Calculated properties

DFT (PBEsol) run on InNbTi2 (space group P4/mmm, no. 123), neutral Ti monovacancy (VTi), relative to the pure elements, supercell of 32 atoms finished: energy of formation = 2.55 eV
N12 run on TiTaRu6 (space group P4/mmm), neutral C interstitial, 32-atom cell, from the pure elements (remark: doubtful: it includes the strain energy of another functional's geometry) finished: energy of formation = -1.07 eV
r2SCAN meta-GGA run on Ca3Au4Zn7 (space group P-1), neutral Zn-on-Au antisite (5-fold site), 28-atom cell, from the pure elements finished: energy of formation = 0.99 eV
rev-vdW-DF2 run on TcF2Cl2 (space group Cmmm, no. 65), neutral Tc monovacancy (VTc), relative to the pure elements, supercell of 30 atoms (remark: doubtful: it includes the strain energy of another functional's geometry) finished: energy of formation = 5.73 eV
HSE06 hybrid DFT run on MgLaPd2Zn (space group I-4m2), neutral Zn-on-Pd antisite, 25-atom cell, from the pure elements (remark: doubtful: it includes the strain energy of another functional's geometry) finished: energy of formation = 1.31 eV
r2SCAN meta-GGA run on Al2CuPtRu2 (space group Cmmm, no. 65), neutral Al monovacancy (VAl), relative to the pure elements, supercell of 24 atoms finished: energy of formation = 4.20 eV
HSE06 hybrid DFT run on Bi2Pd9Hf (space group P4/mmm, no. 123), neutral Pd monovacancy (VPd) (site 2 of 4), relative to the pure elements, supercell of 24 atoms (remark: doubtful: it includes the strain energy of another functional's geometry) finished: energy of formation = 0.83 eV
DFT-LDA run on Mg4CdTe5 (space group R3m), neutral Te vacancy (site 2 of 5), 30-atom cell, from the pure elements (remark: doubtful: it includes the strain energy of another functional's geometry) finished: energy of formation = 3.86 eV